Simulation summary

With PBE, we obtain for the (11-20) trigonal AlGaInP₃ surface (P3m1, trigonal) (slab thickness = 6.0 Å) an average nearest-neighbor distance ⟨d_NN⟩ of 2.392 Å, a z_max − z_min of the slab's atomic positions of 4.710 Å and a smallest interatomic separation of 2.340 Å. With PBEsol, we obtain for a (0001) slab of ordered Hf₀.₂₅Ti₀.₇₅ (about 9 Å thick, with zirconium in place of the outermost hafnium) an average nearest-neighbor distance ⟨d_NN⟩ of 2.751 Å, a thickness d from the bottommost to the topmost atom of 6.991 Å and a nearest-neighbor distance between a substituted site and the rest of the film of 2.870 Å. Calculations on the (010) facet of orthorhombic ditantalum pentoxide (Ta₂O₅) (Cmmm, orthorhombic) (slab thickness = 6.6 Å) with PBE yield an average nearest-neighbor distance ⟨d_NN⟩ of 1.941 Å, a z_max − z_min of the slab's atomic positions of 4.548 Å and a smallest interatomic separation of 1.892 Å. With LDA, we obtain for the (010) alpha-titanium(II) oxide surface (slab thickness = 8.2 Å) an average nearest-neighbor distance ⟨d_NN⟩ of 1.984 Å, a z_max − z_min of the slab's atomic positions of 6.593 Å and a smallest interatomic separation of 1.945 Å. Calculations on the (10-10) rhombohedral ordered Hf₀.₅Zr₀.₅C surface (R-3m, rhombohedral) (slab thickness = 4.7 Å) with PBEsol yield an average nearest-neighbor distance ⟨d_NN⟩ of 2.152 Å, a z_max − z_min of the slab's atomic positions of 3.466 Å and a smallest interatomic separation of 2.133 Å. With PBEsol, we obtain for the (11-20) hexagonal tungstia surface (P6/mmm, hexagonal) (slab thickness = 4.9 Å) an average nearest-neighbor distance ⟨d_NN⟩ of 1.820 Å, a z_max − z_min of the slab's atomic positions of 5.110 Å and a smallest interatomic separation of 1.742 Å. With PBE, we obtain for the (100) monoclinic ordered PdTe₀.₅Se₁.₅ surface (P2₁, monoclinic) (slab thickness = 18.2 Å) an average nearest-neighbor distance ⟨d_NN⟩ of 2.460 Å, a z_max − z_min of the slab's atomic positions of 17.19 Å and a smallest interatomic separation of 2.403 Å. Calculations on the (11-20) surface of wurtzite CdS (P63mc) (4.1 Å film) with PBEsol yield an average nearest-neighbor distance ⟨d_NN⟩ of 2.446 Å, a z_max − z_min of the slab's atomic positions of 2.412 Å and a smallest interatomic separation of 2.446 Å. Calculations on the (111) surface of L12 Pd3Sn (Pm-3m) (7.0 Å film) with PBE yield an average nearest-neighbor distance ⟨d_NN⟩ of 2.818 Å, a z_max − z_min of the slab's atomic positions of 4.660 Å and a smallest interatomic separation of 2.811 Å. Calculations on the (100) monoclinic Co₃PtPd₂O₆ surface (C2/m, monoclinic) (slab thickness = 9.8 Å) with PBEsol yield an average nearest-neighbor distance ⟨d_NN⟩ of 1.897 Å, a z_max − z_min of the slab's atomic positions of 8.507 Å and a smallest interatomic separation of 1.840 Å. Calculations on the (010) monoclinic Hg₃S₂Se surface (Cm, monoclinic) (slab thickness = 12.6 Å) with PBEsol yield an average nearest-neighbor distance ⟨d_NN⟩ of 2.512 Å, a z_max − z_min of the slab's atomic positions of 11.12 Å and a smallest interatomic separation of 2.475 Å. With r2SCAN, we obtain for the (010) surface of Ga2AlAs3 (Imm2) (6.0 Å film) an average nearest-neighbor distance ⟨d_NN⟩ of 2.438 Å, a z_max − z_min of the slab's atomic positions of 4.447 Å and a smallest interatomic separation of 2.424 Å. With r2SCAN, we obtain for the (11-20) rhombohedral ordered PbS₀.₅Te₀.₅ surface (R-3m, rhombohedral) (slab thickness = 6.7 Å) an average nearest-neighbor distance ⟨d_NN⟩ of 2.930 Å, a z_max − z_min of the slab's atomic positions of 4.753 Å and a smallest interatomic separation of 2.788 Å. Calculations on a sheet of Hf4Te7S with r2SCAN yield an average nearest-neighbor distance ⟨d_NN⟩ of 2.768 Å, a thickness d from the bottommost to the topmost atom of 3.529 Å, a lattice parameter along the a axis of 7.906 Å, a mean S–neighbor distance (3 nearest neighbors) of 2.536 Å and a mean Te–neighbor distance (3 nearest neighbors) of 2.890 Å. With PBE, we obtain for the (110) surface of InAlN2 (I-42d) (10.1 Å film) an average nearest-neighbor distance ⟨d_NN⟩ of 1.935 Å, a z_max − z_min of the slab's atomic positions of 8.751 Å and a smallest interatomic separation of 1.807 Å. With PBE, we obtain for the (100) surface of Hf3ZrN4 (Imm2) (7.9 Å film) an average nearest-neighbor distance ⟨d_NN⟩ of 2.170 Å, a z_max − z_min of the slab's atomic positions of 6.295 Å and a smallest interatomic separation of 2.066 Å. With PBE, we obtain for the (11-20) trigonal Ga₂CO surface (P3m1, trigonal) (slab thickness = 6.7 Å) an average nearest-neighbor distance ⟨d_NN⟩ of 1.935 Å, a z_max − z_min of the slab's atomic positions of 5.395 Å and a smallest interatomic separation of 1.902 Å. With PBEsol, we obtain for the (010) orthorhombic NiPtSi₂ surface (Pmn2₁, orthorhombic) (slab thickness = 10.7 Å) an average nearest-neighbor distance ⟨d_NN⟩ of 2.329 Å, a z_max − z_min of the slab's atomic positions of 9.567 Å and a smallest interatomic separation of 2.274 Å. Calculations on the (100) tetragonal BiCuOTe surface (P4/nmm, tetragonal) (slab thickness = 4.0 Å) with PBEsol yield an average nearest-neighbor distance ⟨d_NN⟩ of 2.263 Å, a z_max − z_min of the slab's atomic positions of 2.446 Å and a smallest interatomic separation of 2.107 Å. Calculations on a (110) slab of Sn₄Cu (about 8 Å thick, with indium in place of the outermost tin) with PBEsol yield an average nearest-neighbor distance ⟨d_NN⟩ of 2.670 Å, a thickness d from the bottommost to the topmost atom of 7.525 Å and a nearest-neighbor distance between a substituted site and the rest of the film of 2.776 Å. With rev-vdW-DF2, we obtain for a sheet of WMoSe4 (Pmmn) (2 layers) an average nearest-neighbor distance ⟨d_NN⟩ of 2.538 Å, a thickness d from the bottommost to the topmost atom of 9.921 Å and a mean spacing of neighbouring layers of 6.564 Å. Calculations on the (010) facet of monoclinic indium(II) telluride (InTe) (C2/m, monoclinic) (slab thickness = 6.7 Å) with PBEsol yield an average nearest-neighbor distance ⟨d_NN⟩ of 2.761 Å, a z_max − z_min of the slab's atomic positions of 4.860 Å and a smallest interatomic separation of 2.720 Å. With PBEsol, we obtain for the (10-10) surface of NiAs-type SnCu (P63/mmc) (10.7 Å film) an average nearest-neighbor distance ⟨d_NN⟩ of 2.560 Å, a z_max − z_min of the slab's atomic positions of 9.093 Å and a smallest interatomic separation of 2.483 Å. Calculations on the (0001) δ-Ni₂Al₃ surface (slab thickness = 14.6 Å) with PBEsol yield an average nearest-neighbor distance ⟨d_NN⟩ of 2.415 Å, a z_max − z_min of the slab's atomic positions of 13.07 Å and a smallest interatomic separation of 2.406 Å.